Cd₂Na₁₄O₉ (P-3), H interstitial defect, optimal growth conditions for forming the defect by r2SCAN with HSE06 band edges → formation energy for E_F in the middle of the band gap -0.08 eV
Sr3Ga3SbSi2O14 (P321), Li on Sr's site, in the growth that favours it most by r2SCAN with HSE06 band edges (remark: further charges may be stable) → formation energy for E_F in the middle of the band gap 1.21 eV
Al₇Sr₆O₁₆F (I-42d), interstitial F, optimal growth conditions for forming the defect by r2SCAN with HSE06 band edges (remark: further charges may be stable) → formation energy for E_F in the middle of the band gap 0.58 eV
Mg₂SrS₃ (P-3m1), H interstitial defect, optimal growth conditions for forming the defect by r2SCAN with HSE06 band edges → formation energy for E_F in the middle of the band gap 1.64 eV
beta-Ga2O3 (C2/m), N on O's site, site 4i at 0.5 0 0.76, in the growth that favours it most by r2SCAN with HSE06 band edges → formation energy for E_F in the middle of the band gap 1.99 eV
RbSbS₂ (P-1), Ba on the Rb site, Wyckoff 2i, x = 0.17, y = 0.44, z = 0.35, growth conditions giving the defect its lowest formation energy by r2SCAN+rVV10 with HSE06 band edges → formation energy for E_F in the middle of the band gap 0.19 eV
spurrite Ca₅Si₂O₁₁C, interstitial Ca, optimal growth conditions for forming the defect by r2SCAN with HSE06 band edges (remark: further charges may be stable) → formation energy for E_F in the middle of the band gap 1.67 eV
Ba3In2O6 (I4/mmm), O vacancy, site 8g at 0 0.5 0.08, in the growth that favours it most by r2SCAN with HSE06 band edges → formation energy for E_F in the middle of the band gap -0.99 eV